First-principles data

amorphous oxide with a metal composition of In:Ga:Zn = 2:1:2, 91 O atoms, defect-free, melt-quenched sample 7
functional: r²SCAN
remark: not checked against measurements; a learned potential made the glass
mean initial-state O 1s binding-energy shift (of the 6 bonded to 2 In and 1 Ga, relative to the mean of all): 0.17 eV
mean initial-state O 1s binding-energy shift (of the 4 bonded to 2 In and 2 Ga, relative to the mean of all): 0.34 eV
mean initial-state O 1s binding-energy shift (of the 9 bonded to 2 In, 1 Ga and 1 Zn, relative to the mean of all): 0.12 eV
mean initial-state O 1s binding-energy shift (of the 7 bonded to 2 In and 1 Zn, relative to the mean of all): -0.36 eV
mean initial-state O 1s binding-energy shift (of the 8 bonded to 2 In and 2 Zn, relative to the mean of all): -0.27 eV
mean initial-state O 1s binding-energy shift (of the 6 bonded to 3 In and 1 Ga, relative to the mean of all): -0.18 eV

amorphous InGaO_x (In/Ga = 1/2), 11 non-hydroxyl O atoms (those within 4 Å of the defect) at interstitial H (charge -1; as a hydroxyl; nearest metals Ga at 2.3 Å, Ga at 2.4 Å, Ga at 2.6 Å, Ga at 3.0 Å and In at 3.3 Å)
functional: r²SCAN
remark: not checked against measurements; a learned potential made the glass; metals trap two of the electrons, and in HSE06 such forms are almost never as stable as charge +1; without the cell's charged background, about 0.2 eV higher per unit of positive charge
mean initial-state O 1s binding-energy shift (relative to the same atoms without the defect): -0.06 eV

amorphous InZnO_x (In/Zn = 1/2), 20 O atoms (those within 4 Å of the defect) at an O vacancy with one H 4.2 Å away (charge -1; as H on metal; the missing O was bonded to 2 In and 2 Zn; the metals nearest to the vacant site are In at 1.6 Å, Zn at 2.0 Å, Zn at 2.5 Å, In at 3.1 Å and Zn at 3.3 Å)
functional: r²SCAN
remark: not checked against measurements; a learned potential made the glass; it may ionize in a larger cell; metals trap two of the electrons, and in HSE06 such forms are almost never as stable as charge +1; without the cell's charged background, about 0.2 eV higher per unit of positive charge
mean initial-state O 1s binding-energy shift (relative to the same atoms without the defect): -0.05 eV

non-crystalline Ga₂O₃, 108 O atoms, defect-free, melt-quenched sample 5
functional: r²SCAN
remark: not checked against measurements; a learned potential made the glass
mean initial-state O 1s binding-energy shift (of the 6 bonded to 2 Ga, relative to the mean of all): -0.52 eV
mean initial-state O 1s binding-energy shift (of the 94 bonded to 3 Ga, relative to the mean of all): 0.01 eV
mean initial-state O 1s binding-energy shift (of the 8 bonded to 4 Ga, relative to the mean of all): 0.26 eV

amorphous oxide with a metal composition of In:Ga:Zn = 1:3:2, 12 O atoms (those within 4 Å of the defect) at an O vacancy (charge 0; the missing O was bonded to 2 In and 1 Ga; nearest metals In at 1.3 Å, In at 1.8 Å, Ga at 2.9 Å, Zn at 3.3 Å and Zn at 3.5 Å)
functional: r²SCAN
remark: not checked against measurements; a learned potential made the glass
mean initial-state O 1s binding-energy shift (relative to the same atoms without the defect): 0.00 eV

amorphous InGaO_x (In/Ga = 3/1), 12 O atoms (those within 4 Å of the defect) at an O vacancy (charge +2; the missing O was bonded to 3 In and 1 Ga; nearest metals In at 2.1 Å, Ga at 2.4 Å, In at 2.5 Å, In at 2.7 Å and Ga at 3.3 Å)
functional: r²SCAN
remark: not checked against measurements; a learned potential made the glass; without the cell's charged background, about 0.2 eV higher per unit of positive charge
mean initial-state O 1s binding-energy shift (relative to the same atoms without the defect): 0.16 eV

amorphous InZnO_x (In/Zn = 1/3), 11 O atoms (those within 4 Å of the defect) at an O vacancy holding one H (charge +1; as H on metal; the missing O was bonded to 1 In and 3 Zn; nearest metals Zn at 1.7 Å, Zn at 2.2 Å, In at 2.2 Å, Zn at 2.5 Å and Zn at 3.2 Å)
functional: r²SCAN
remark: not checked against measurements; a learned potential made the glass; without the cell's charged background, about 0.2 eV higher per unit of positive charge
mean initial-state O 1s binding-energy shift (relative to the same atoms without the defect): 0.17 eV

amorphous InGaO_x (In/Ga = 1/5), 12 O atoms (those within 4 Å of the defect) at an O vacancy (charge 0; the missing O was bonded to 1 In and 2 Ga; nearest metals Ga at 1.5 Å, Ga at 1.7 Å, In at 2.2 Å, Ga at 3.5 Å and Ga at 3.6 Å)
functional: r²SCAN
remark: not checked against measurements; a learned potential made the glass
mean initial-state O 1s binding-energy shift (relative to the same atoms without the defect): 0.07 eV

amorphous oxide with a metal composition of In:Ga:Zn = 1:4:1, 13 O atoms (those within 4 Å of the defect) at interstitial H (charge -1; as H on metal; nearest metals In at 1.8 Å, Ga at 2.2 Å, Ga at 2.5 Å, Ga at 2.7 Å and In at 2.8 Å)
functional: r²SCAN
remark: not checked against measurements; a learned potential made the glass; usually not the lowest form at this charge; includes a lasting rearrangement of the glass; without the cell's charged background, about 0.2 eV higher per unit of positive charge
mean initial-state O 1s binding-energy shift (relative to the same atoms without the defect): -0.05 eV

amorphous GaZnO_x (Ga/Zn = 1/1), 10 O atoms (those within 4 Å of the defect) at an O vacancy holding one H (charge -1; as H on metal; the missing O was bonded to 1 Ga and 2 Zn; nearest metals Ga at 1.7 Å, Zn at 2.0 Å, Zn at 2.3 Å, Zn at 2.8 Å and Ga at 3.6 Å)
functional: r²SCAN
remark: not checked against measurements; a learned potential made the glass; it may ionize in a larger cell; metals trap two of the electrons; without the cell's charged background, about 0.2 eV higher per unit of positive charge
mean initial-state O 1s binding-energy shift (relative to the same atoms without the defect): 0.17 eV

amorphous oxide with a metal composition of In:Ga:Zn = 1:2:1, 12 non-hydroxyl O atoms (those within 4 Å of the defect) at interstitial H (charge +1; as a hydroxyl; nearest metals In at 2.6 Å, Zn at 2.7 Å, In at 2.8 Å, Zn at 2.9 Å and In at 3.0 Å)
functional: r²SCAN
remark: not checked against measurements; a learned potential made the glass; without the cell's charged background, about 0.2 eV higher per unit of positive charge
mean initial-state O 1s binding-energy shift (relative to the same atoms without the defect): 0.09 eV

amorphous GaZnO_x (Ga/Zn = 2/1), 19 O atoms (those within 4 Å of the defect) at an O vacancy with one H 4.1 Å away (charge -1; as H on metal; the missing O was bonded to 2 Ga and 1 Zn; the metals nearest to the vacant site are Zn at 1.3 Å, Ga at 1.4 Å, Ga at 2.5 Å, Ga at 3.3 Å and Ga at 3.7 Å)
functional: r²SCAN
remark: not checked against measurements; a learned potential made the glass; metals trap two of the electrons; includes a lasting rearrangement of the glass; without the cell's charged background, about 0.2 eV higher per unit of positive charge
mean initial-state O 1s binding-energy shift (relative to the same atoms without the defect): -0.17 eV